PbZn2GeO6 [No. 146]
functional: PET-OMAD-S (machine-learned potential)
mean atomic volume: 11 Å³ per atom